Computed values

Cu3AgAl3 in R3 | hybrid DFT (HSE06) | computed VBM–CBM gap 0.00 eV